A (10-10)-oriented surface of Zr3Co2PtAl3 (space group P-62m) (film 18.0 angstroms in thickness) was studied in r2SCAN, where its workfunction equals 3.80 eV.

Hf2Al (space group P63/mmc) was studied in PET-OMAD-S (machine-learned potential), where its bulk modulus B equals 109 GPa.

Within r2SCAN, TaRuRhGe (space group I-4m2) is found to have an enthalpy of formation of -0.48 eV per atom.

MnNiCu2 (space group I4/mmm) was studied in PBEsol, where its elastic constant C12 equals 158.5 GPa, its elastic constant C13 equals 139.6 GPa, its elastic constant C33 equals 233.7 GPa, its elastic constant C44 equals 106.7 GPa, its largest single-site spin moment (m_max) equals 3.419 Bohr magnetons and its VRH Poisson's ratio equals 0.324.